Crystal & Symmetry & Case & Functional & Remark & Result \\
\hline
aqueous conversion of [CeF(H2O)7]²⁺ (distorted dodecahedral, doublet) to [CeF(H2O)6]²⁺ (pentagonal bipyramidal, doublet) & - & H₂O(l) used to balance the equation & LC-ωPBE-D3(BJ)/SMD//B3LYP-D4 with no outer waters & not checked against measurements & standard ΔG at 25 °C 1.0 kJ/mol \\
the reactant complex of the gas-phase ligand exchange MoH2Cp2 + AlCl3 → MoH2CpCl + AlCpCl2 & - & singlet & r2SCAN-D4//ωB97X-D3(BJ) & not checked against measurements & ΔH(298 K) relative to separated reactants -134.4 kJ/mol \\
CH2NH adsorbed on Al-terminated RuAl(100) & - & - & optB88-vdW//rev-vdW-DF2 & the same calculation in rev-vdW-DF2 missed its lab check & chemisorption or physisorption energy (negative if bound) -1.82 eV; E_f [CH4(g)/NH3(g)/H2(g) reference] 0.53 eV \\
amorphous HfO2 with 6.7 OH per nm² & - & reaction [C4H10N]* + Hf(NMe2)4 → NMe2* + [C4H10N]Hf(NMe2)3 (Hf(NMe2)4 = tetrakis(dimethylamido)hafnium) at a full inhibitor layer of butylamine (bound by BuNH2 + OH* → C4H10N* + H2O; 4.2 per nm²), less one molecule per cell,, 1.19 nm² cell, gas at 10 Pa & transition-state theory on HSE06-D3(BJ)//r2SCAN+rVV10 & not checked against measurements; from a constrained structure, not a true saddle; one patch of a glass that a learned potential made; the constraint may raise the top; the products lie above the transition state; with estimated vibrations & lg(k/s⁻¹) for the reaction starting from the adsorbed state, 250 °C -3.2 \\
amorphous In-Ga-Zn-O (In:Ga:Zn = 4:1:1) & - & In atom (bonded to 6 O; 3.13 Å from the defect) at interstitial H (charge +1; as a hydroxyl; nearest metals In at 2.7 Å, In at 2.7 Å, In at 2.8 Å, In at 3.0 Å and In at 3.1 Å) & r2SCAN meta-GGA & such values missed their lab check, which had only other elements; a learned potential made the glass; the structure isn't a minimum in HSE06; includes a lasting rearrangement of the glass & ¹¹⁵In NQCC (C_Q) 171 MHz; EFG tensor asymmetry 0.84 \\
amorphous gallium zinc oxide with an atomic Ga:Zn ratio of 5:1 & - & random atom, in the absence of defects & HSE06 ΔSCF on r2SCAN geometries & not checked against measurements; a learned potential made the glass & Zn 2p chemical shift with respect to the average Zn 2p binding energy in the defect-free film, highest of 4 sites -0.13 eV; intersite spread in the chemical shift of the Zn 2p photoelectron binding energy (1σ, 4 sites) 0.19 eV \\
slab model of the orthorhombic Pca21 Hf0.5Zr0.5O2 (010) surface (free-standing, 2 cation layers) & - & polar axis: c, ordering: alternate Hf and Zr planes, adsorbate loading per face: 2 H2O per 27 Å² & HSE06 on r2SCAN+rVV10 geometries & not checked against measurements; sensitive to the arrangement of H; the k-mesh can miss a band edge & depth of the bulk conduction band minimum below the mean vacuum level of the two faces 2.08 eV \\
C2H2 adsorbed on TiN(111), with a full layer of NH in the places of the next N & - & coverage 1.08 per nm², intact & r2SCAN+rVV10 & not checked against measurements; an idealized termination & E_slab+ads − E_slab − E_ads,free -0.56 eV \\
InN & - & F_{N} center, defect charge +2, conc. 1E20 cm-3, w/o free-carrier scattering, directional avg. & r2SCAN + T-matrix and Boltzmann transport & this method missed its lab check on dopants that give free carriers; the defect's scattering is probably a little low & κL (300 K, boundary MFP 20 nm) 9.21 W/m-K; κL (300 K, boundary MFP 100 nm) 18.8 W/m-K; κL (300 K, boundary MFP 1000 nm) 33.7 W/m-K \\
underdense amorphous InGaZnO4 of density 5.24 g/cm³ & - & O atom (bonded to 2 Ga and 1 Zn; 3.79 Å from the defect) at an O vacancy holding two H (charge 0; as two H on metals; the missing O was bonded to 2 Ga and 1 Zn; nearest metals Ga at 1.7 Å, Ga at 1.9 Å, Zn at 3.4 Å, In at 3.9 Å and Ga at 4.1 Å) & r2SCAN meta-GGA & such values missed their lab check; a learned potential made the glass & ¹⁷O quadrupole coupling constant (C_Q) 5.28 MHz; EFG tensor asymmetry 0.46 \\
amorphous Al2O3 between TiN(001) electrodes with 5.2 more O per nm² & - & O vacancy (3.8 Å into the amorphous Al2O3 from the electrode's outer plane; nearest its centre are Al at 2.1 Å, O at 2.4 Å and O at 2.4 Å) in a stack & PBEsol on r2SCAN geometries & atoms' shifts narrowly missed their lab check; one small model of the interface; the stack has a lower, rebuilt form & Al 2p ΔBE due to the defect (initial state, single atom, r = 3.0 Å from the defect centre) -0.33 eV; initial-state contribution to the defect-induced Al 2p binding-energy shift ΔEB of an individual atom 3.1 Å from the defect center (algebraically lower of 2 distinct shifts at that distance) -0.15 eV; initial-state Al 2p core-level shift (CLS) in binding energy due to the defect for a single atom at 3.1 Å from its centre (higher in value of 2 inequivalent sites there) 0.21 eV; Al 2p ΔBE due to the defect (initial state, single atom, r = 3.2 Å from the defect centre) -0.15 eV; O 1s ΔBE due to the defect (initial state, single atom, r = 3.3 Å from the defect centre) 0.16 eV \\
gas-phase EI fragmentation B2H6 + e⁻ → [BH3]⁺ + BH3 + 2e⁻ & - & - & B2GP-PLYP-D3(BJ)//ωB97X-D3(BJ) & not checked against measurements & thermodynamic threshold (T = 0 K) 13.38 eV \\
decomposition of surface-bound cyclo[C(CH(CH3)2)CH(O)CHC(CH3)CHCH] to adsorbed cyclo[C(CH(CH3)2)CH(O)CHC(CH2)CHCH] and adsorbed H over Ru(0001) & - & - & harmonic transition-state theory on optB88-vdW//rev-vdW-DF2 & the same calculation in rev-vdW-DF2 missed its lab check on barriers & decadic logarithm of the forward rate coefficient in s⁻¹ at 200 °C 11.4; decadic logarithm of the forward rate coefficient in s⁻¹ at 300 °C 11.7; decadic logarithm of the forward rate coefficient in s⁻¹ at 400 °C 11.9; log10 of the reverse reaction rate per site in s⁻¹ at unit coverages and 300 °C 6.1 \\
Ge(001) with an overlayer of HfO2 & - & mean line of the regular Hf atoms inside the amorphous HfO2 in a stack & PBEsol ΔSCF on HSE06 geometries & one small model of the interface & difference of the Hf 4f binding energy from that of gaseous HfF4 (the solid's counted from the valence band maximum of Ge, and the gas's from the vacuum level) -9.17 eV \\
TiSi2 & Fddd & interstitial N diffusion, minimum-D direction [001], a = shortest axis, c = longest axis & RPBE + harmonic transition-state theory on rescaled r2SCAN geometries and vibrations & not checked against measurements & log10 of the diffusion coefficient in m²/s at 100 °C -18.2; log10 of the diffusion coefficient in m²/s at 400 °C -13.0; log10 of the diffusion coefficient in m²/s at 800 °C -10.6; activation energy for diffusion from the Arrhenius slope at 400 °C 0.86 eV; log10 of the diffusion pre-exponential factor D0 (m²/s) at 400 °C -6.6 \\
a shorted capacitor of polar (Pca21) HfO2 (001) between Ir(111) electrodes & - & 8 cation planes thick, fcc Ir strained to fit the film, abrupt single-domain model, polarization counted from cubic fluorite & r2SCAN+rVV10 & this method missed its lab check; the electrode is strained by up to 6.4%; includes any change in the interface's bonding & ΔΦB for electrons (P away from electrode − P toward electrode) -0.04 eV; ferroelectric modulation of the electron barrier height after scaling to a thick film (polarisation away from minus towards the electrode) -0.04 eV; effective screening length λ_eff -0.003 Å \\
gaseous AsO(OH)2 & - & name: dihydroxooxoarsenic & ωB97M-V//ωB97X-D3(BJ) & not checked against measurements & adiabatic ionisation energy 9.08 eV; EA_v 2.64 eV; EA_adiab 3.36 eV; anion vertical detachment energy 3.66 eV \\
(101) surface of α-cristobalite SiO2 with a single-silanol density of 4.9 nm⁻² & - & N atom (in C4H14HfN3; bonded to 2 H and Hf; accepting an H bond from O) of the adsorbed product of the step O-Hf(C5H5)(NMe2)2* + NH3 → O-Hf(NH2)(NMe2)2* + CpH (earlier: HfCp(NMe2)3 binds at O-H and loses NMe2 as HNMe2), surface coverage 0.61 nm⁻² & r2SCAN ΔSCF on r2SCAN+rVV10 geometries & its lab check passed, but had no case like this; the product may have lower forms & EB(N 1s) (adsorbate-free surface E_vac = 0, calibrated to one experimental line) 403.42 eV \\
the intermediate in the aqueous cleavage of the Si-N bond of Si(NH2)2(OH)-N(SiH3)2 (a cluster model of silicon nitride) by F⁻ & - & 3 further explicit waters, etchant at 1 mol/L, associative path; at this point: adduct & ωB97M-V/SMD//B3LYP-D4 & - & Wiberg bond order (WBO) of the silicon–nitrogen bond to the leaving group 0.66; intrinsic atomic orbital partial charge on the central silicon atom 1.78 e; intrinsic atomic orbital (IAO) charge of the departing nitrogen -1.32 e; WBI(Si–F, new bond) 0.39 \\
cleavage of the Si-N bond in SiF3-N(SiH3)2 (Si3N4 cluster model) by aqueous HF in the presence of HCl & - & associative mechanism, 3 additional explicit waters, preformed etchant complex at 1 mol/L & LC-ωPBE-D3(BJ)/SMD//B3LYP-D4 & this method missed its lab check; ωB97M-V's Si-N barriers are far below those from measured etch rates & effective activation Gibbs energy at 25 °C (maximum rise above the lowest preceding minimum, reactants included) 45.9 kJ/mol; lg(k/s⁻¹) per bond from Eyring theory at 25 °C and c(preassociated etchant) = 1 mol/L 4.8 \\
the gas-phase dissociative ionization e⁻ + WSF3 → WF3 + S⁺ + 2 e⁻ & - & - & r2SCAN-D4//ωB97X-D3(BJ) & not checked against measurements; a ground state's spin is unsure & thermodynamic threshold (T = 0 K) 15.65 eV \\
Cu(111) with adsorbed AlH2I & - & - & optB88-vdW//rev-vdW-DF2 & the same calculation in rev-vdW-DF2 missed its lab check on binding energies & free energy of adsorption with harmonic vibrational contributions at 200 °C and 10 Pa -0.61 eV; free energy of adsorption with harmonic vibrational contributions at 300 °C and 10 Pa -0.36 eV; free energy of adsorption with harmonic vibrational contributions at 400 °C and 10 Pa -0.11 eV \\
gas-phase ion-pair formation e⁻ + Hf(OEt)3 → Hf(OEt)2⁺ + OEt⁻ + e⁻ & - & - & B2GP-PLYP-D3(BJ)//ωB97X-D3(BJ) & not checked against measurements & thermodynamic threshold (T = 0 K) 9.33 eV \\
NbAs & I4_1md & isolated [110] wire in vacuum, 1.29 nm in diameter,, 36-atom Nb18As18 repeat unit, axial transport at 300 K & PBEsol + non-self-consistent spin-orbit coupling on rescaled r2SCAN geometries & not checked against measurements; partly reconstructed from the ideal cut; the k-mesh may miscount a channel & ballistic-limit conductance (chemical potential shift Δμ = -0.2 eV) 5.59 G₀; ballistic-limit conductance (chemical potential shift Δμ = -0.1 eV) 5.45 G₀; ballistic-limit conductance (chemical potential shift Δμ = +0.1 eV) 4.03 G₀; ballistic-limit conductance (chemical potential shift Δμ = +0.2 eV) 4.20 G₀ \\
interstitial H in amorphous Ga2O3 & - & 180-atom sample no. 7, Fermi level at the conduction band minimum, against ½H2 & r2SCAN meta-GGA & a learned potential made the glass; not checked against measurements & formation energy of the most favorable site in the +1 charge state -0.47 eV; formation energy at the most stable site in charge state -1 (hydride only at charge -1) 0.50 eV \\
clean Co(0001) vs. amorphous SiO2 with 4.1 OH/nm² & - & initial uptake of MoCl5 after the inhibitor bis(dimethylamino)dimethylsilane (100 Pa; a full layer wherever it stays), under 10 Pa of precursor & transition-state theory on optB88-vdW//r2SCAN+rVV10 (no better than guessing on published processes) & r2SCAN+rVV10 missed its lab check on sticking probabilities; first steps on ideal surfaces, not a film's selectivity; one patch of a glass that a learned potential made; the slab has a lower form; this approach missed its lab check on selectivity & base-10 logarithm of the uptake rate on Co(0001) relative to SiO2 at 250 °C 6.6 \\
ZnO & - & N_{O} center, charge +2, spin 1/2, about Cs symmetry, nucleus: Zn with 2 O at 1.91 Å, 1 N at 1.93 Å and 2 Zn at 2.75 Å, 1.93 Å from the atom with the most spin & r2SCAN on HSE06 geometries & this charge is never the stable one; the isotropic part lacks core polarization & ⁶⁷Zn Fermi contact parameter a -22.8 MHz; axial hyperfine parameter b(⁶⁷Zn) (where A∥ = a + 2b) -1.24 MHz \\
MoO2Cl2(g) + 3 CH3OH(g) → Mo(s) + 3 HCHO(g) + 2 HCl(g) + 2 H2O(g) & - & - & ωB97M(2) with measured sublimation enthalpies & the same calculation in ωB97M-V missed its lab check & reaction enthalpy ΔH at T = 298 K 2.75 eV \\
rutile TiO2 with 1 B for Ti and 1 Ta for Ti in 8 formula units & - & lowest arrangement found, stress-free, space group P1 & HSE06 on r2SCAN+rVV10 geometries & not checked against measurements & calculated VBM–CBM gap 3.76 eV \\
adsorbed GaCl3 on hydroxylated alpha-Al2O3(0001), 15.3 bridging OH/nm² & - & non-dissociative adsorption, θ = 0.73 nm⁻² & r2SCAN+rVV10 & not checked against measurements; counts from the monomer, though the vapour can be largely dimers & E_slab+ads − E_slab − E_ads,free -2.14 eV \\
the gas-phase dissociative electron attachment e⁻ + HfEtCl3 → HfEtCl2 + Cl⁻ & - & - & ωB97M-V//ωB97X-D3(BJ) & not checked against measurements & thermodynamic threshold (T = 0 K) 1.87 eV \\
gas-phase DI channel e⁻ + RuF5 → 2e⁻ + RuF4⁺ + F & - & - & PBE0-D3(BJ)//ωB97X-D3(BJ) & not checked against measurements; a ground state's spin is unsure & thermodynamic threshold (T = 0 K) 14.16 eV \\